Q: What does r²SCAN+D3 give for inverse spinel MgIn2S4 (space group Imma, orthorhombic)?
A: The G (polycrystalline average) is 29.2 GPa, the Young's modulus of a randomly oriented polycrystal is 77.7 GPa and the ν_iso is 0.332.